Within r²SCANh, ordered Sn0.25Si0.75 in P3m1, #156 (uniaxial strain ε = -3% along [0001]) (remark: doubtful) is found to have a calculated band gap of 0.54 eV.
GaYSc2N4 in C2/m, #12 was studied in HISS, where its mean electron mass equals 0.36 electron masses.
Within SevenNet-0 (machine-learned potential), InHg2CuSe4 in I-4, #82 is found to have a volume of 28.1 Å³ per atom.
V3Se2 in I4/mmm, #139 (lattice parameters set to V3Te2 values) was studied in r²SCAN+D3(BJ), where its calculated band gap equals 0.00 eV.
TaIr in P4/mmm was studied in r2SCAN, where its resistivity times mean free path, ρλ (in the basal plane) equals 6.316 10⁻¹⁶ Ω m² and its resistivity times mean free path, ρλ (along c) equals 6.839 10⁻¹⁶ Ω m².
ordered Mg0.2Hg0.8S0.2Te0.8 in I-4m2, #119 was studied in MACE-MPA-0 (machine-learned potential), where its bulk modulus equals 37 GPa.
Within PBEsol, InAu4La in F-43m, #216 is found to have a longitudinal speed of sound in a polycrystal of 3.277 km/s, a transverse speed of sound in a polycrystal of 1.337 km/s and an elastic Debye temperature of 164.5 K.
ZnGeO3 in R32, #155 was studied in PBEsol (remark: doubtful), where its lattice thermal conductivity along the c axis at 300 K equals 8.580 W/(m K).